Simulation summary

We ran DFT-LDA on a (110) film of HfPd2Sn (about 9 Å thick, with Zr for the outermost Hf) and found that its near-Fermi-level density of states (DOS, window half-width ≈ 0.2 eV) is 0.666 states/eV per atom. We ran r2SCAN+SOC on LaAu₂GaSn (100) (P4/nmm) (film thickness 6.8 Å) and found that its near-Fermi-level density of states (DOS, window half-width ≈ 0.2 eV) is 0.641 states/eV per atom. We ran r2SCAN+rVV10 on ZrNbCGe (P-3m1) and found that its near-Fermi-level density of states (DOS, window half-width ≈ 0.2 eV) is 0.368 states/eV per atom. We ran DFT-LDA on Ba₂AgO₄ (I4/mmm) and found that its near-Fermi-level density of states (DOS, window half-width ≈ 0.2 eV) is 0.411 states/eV per atom. We ran DFT (r2SCAN) on Sr₂TaO₄ (100) (I4/mmm) (film thickness 4.0 Å) and found that its near-Fermi-level density of states (DOS, window half-width ≈ 0.2 eV) is 0.444 states/eV per atom. When HfAuZn₄ (11-20) (P6/mmm) (film thickness 4.3 Å) is calculated with hybrid DFT (HSE06), the near-Fermi-level density of states (DOS, window half-width ≈ 0.2 eV) is 0.469 states/eV per atom. When IrNi (10-10) (R-3m) (film thickness 6.1 Å) is calculated with SCAN+rVV10, the near-Fermi-level density of states (DOS, window half-width ≈ 0.2 eV) is 1.440 states/eV per atom. We ran hybrid DFT (HSE06) on Y₂TeSe (11-20) (P6₃/mmc) (film thickness 10.2 Å) and found that its near-Fermi-level density of states (DOS, window half-width ≈ 0.2 eV) is 0.477 states/eV per atom. We ran hybrid DFT (HSE06) on a (100) film of Mo2RuNi (about 8 Å thick ({110} on the underlying tetragonal axes), with Pt for the outermost Ni) and found that its near-Fermi-level density of states (DOS, window half-width ≈ 0.2 eV) is 0.642 states/eV per atom. When Cr₄Ru (I4/m) is calculated with hybrid DFT (HSE06), the near-Fermi-level density of states (DOS, window half-width ≈ 0.2 eV) is 0.791 states/eV per atom. When the (101) surface of Ru4RhAl5 (P4/m) (10.8 Å film) is calculated with r2SCAN+SOC, the near-Fermi-level density of states (DOS, window half-width ≈ 0.2 eV) is 0.741 states/eV per atom. When CaLaAuZn (110) (F-43m) (film thickness 10.3 Å) is calculated with DFT (PBEsol), the near-Fermi-level density of states (DOS, window half-width ≈ 0.2 eV) is 0.822 states/eV per atom.